First-principles data

According to r²SCAN, MgZr2N3 (Pnma) has a Drude plasma energy ħΩ_p of 4.61 eV, an rms band velocity at the Fermi level of 7.39 ×10⁵ m/s, an interconnect figure of merit ρλ of 18.0 ×10⁻¹⁶ Ω m², a minimum plasma energy ħω_p of 3.80 eV, a ħω_p (max) of 5.80 eV and an electrical resistivity times electron mean free path (ρ·λ) for transport along the best axis of 12.2 ×10⁻¹⁶ Ω m². According to r2SCAN+rVV10, La6PtAs2S3 (C2/m) has a ΔE$_{f}$ of -2.0 eV atom⁻¹. At the r²SCAN level, tetragonal ZrTiRh$_{4}$Zn$_{2}$ (P4/mmm) shows a per-atom electron population of the occupied Zr(4d) states of 3.0, an occupied Zr 4d band center relative to the Fermi level of -3.29 eV, a per-atom electron population of the occupied Ti(3d) states of 2.7, an occupied Ti 3d band center relative to the Fermi level of -2.84 eV, a per-atom electron population of the occupied Rh(4d) states of 8.5 and an occupied Rh 4d band center relative to the Fermi level of -3.03 eV. According to r²SCAN, tetragonal Hf$_{2}$TiPt$_{9}$ (P4/mmm) has a B$_{0}$ of 253 GPa. At the r2SCAN+rVV10 shifted to the HSE06 gap level, triclinic C$_{14}$H$_{10}$O$_{2}$N$_{2}$Cl$_{2}$ (P-1) shows a refractive index extrapolated to infinite wavelength of 1.99, a high-frequency dielectric constant of 3.98, a refractive index n (λ = 589 nm) of 2.21, an optical birefringence (λ → ∞) of 0.894, a birefringence Δn at 589 nm of 1.297 and an E$_{onset}$ (direct absorption, α = 1/μm) of 2.72 eV. According to r²SCAN, orthorhombic CuAu$_{2}$Al$_{2}$ (Pmmn) has a distance between the nearest gold and aluminum atoms of 2.54 Å and a distance between the nearest copper and gold atoms of 2.62 Å. According to r²SCAN, hexagonal CePdHg (P-62m) has a magnetic moment of 0.0 μB/atom. According to r²SCAN, monoclinic Sr$_{2}$HgO$_{2}$Br$_{2}$ (C2/m) has an electron DOS mass m$_{de}$ of 0.51 m₀, an effective density of states in the conduction band at 300 K of 9e+18 cm⁻³, a CB1–CB2 separation of 1.77 eV, a hole eff. mass of 3.8 m₀, a hole density-of-states effective mass of 9.1 m₀ and a valence-band effective DOS at 300 K of 6.9e+20 cm⁻³. At the r2SCAN+rVV10 level, tetragonal AgPb$_{2}$Cl$_{6}$ (P4$_{2}$/mnm) shows a distance between the nearest silver and chlorine atoms of 2.60 Å and a distance between the nearest lead and chlorine atoms of 2.80 Å. According to r²SCAN, orthorhombic Ti$_{5}$MnFe$_{6}$ (Immm) has a calculated electronic band gap of 0.0 eV. At the r²SCAN level, Rh6PtCu (C2/m) shows a ħω_p (intraband, unscreened) of 4.21 eV, a lowest unscreened intraband plasma energy over electric-field directions of 3.80 eV, a lowest plasmon energy of 8.75 eV, a plasmonic quality factor −ε$_{1}$/ε$_{2}$ at 633 nm of 1.1, a solar-weighted absorptance of an optically thick sample of 18 % and a T$_{lum}$ (film thickness 10 nm) of 11 %. According to r²SCAN, rhombohedral NaNb$_{3}$Cl$_{8}$ (R-3m) has a pressure coefficient of the band gap dE_g/dP of -10.5 meV/GPa, a calculated hydrostatic deformation potential of the gap (dE_g/dlnV) of 0.22 eV, a calculated direct-gap volume deformation potential a$_{V}$ of 0.22 eV, a volume dependence of the magnetic moment, ∂ln m/∂ln V of 0.81 and a bulk modulus (K) of 21.0 GPa. At the r2SCAN+U level, rhombohedral NiCr$_{3}$(SO$_{4}$)$_{6}$ (R3) shows a calculated minimum direct band gap of 0.16 eV. At the r²SCAN level, hexagonal ScPt$_{3}$Ga$_{2}$ (P6$_{3}$/mmc) shows a hyperbolic spectral bandwidth Δ(ħω) of 0.00 eV and an average interband ε₂ between 800 and 2500 nm of 35. At the HSE level, CsUTaO6 (Imma) shows a calculated electronic band gap of 3.6 eV. At the HSE level, ScMgNiGa (F-43m) shows a calculated electronic band gap of 0.0 eV. At the r²SCAN level, cubic LiGdPt$_{4}$ (F-43m) shows an absolute local spin moment on Gd including SOC of 7.05 Bohr magnetons and a total m$_{s}$ (with SOC) of 7.21 μB per formula unit. According to r²SCAN, rhombohedral Na$_{3}$CrH$_{6}$ (R-3) has an electron DOS mass m$_{de}$ of 1.4 m₀, an effective density of states in the conduction band at 300 K of 4.3e+19 cm⁻³, a gap to the next-higher conduction band in the same spin channel of 0.66 eV, a separation between E$_{c}$↑ and E$_{c}$↓ of 0.16 eV, a hole eff. mass of 35 m₀ and a hole density-of-states effective mass of 39 m₀. According to r2SCAN shifted to the HSE06 gap, orthorhombic ordered Mg$_{0.75}$Zn$_{0.25}$O (Cmmm) has a real part of the refractive index for E ∥ a at 589 nm of 1.79, a refractive index along the b axis at 589 nm of 1.79 and a c-axis refractive index at 589 nm of 1.78. At the r²SCAN level, monoclinic PdCuZn$_{6}$ (C2/m) shows a ΔE$_{f}$ of -0.2 eV atom⁻¹. At the r²SCAN level, tetragonal Tb$_{5}$Ga$_{3}$ (I4/mcm) shows a shear modulus of 33.6 GPa, an elastic modulus (E) of 84.8 GPa, a ν of 0.26, a density ρ of 8.07 g/cm^3, a bulk modulus (K) of 58.9 GPa and a universal anisotropy index A^U of 0.65. According to r²SCAN, monoclinic Ba$_{2}$Pd$_{6}$ZnGe (C2/m) has a V/N of 22 Å³/atom. According to r²SCAN, Hf5Ru3 (P4/mmm) has a B$_{0}$ of 171 GPa. According to HSE, monoclinic cesium hexabromotungstate(V) (C2/c) has a calculated minimum direct band gap of 1.16 eV.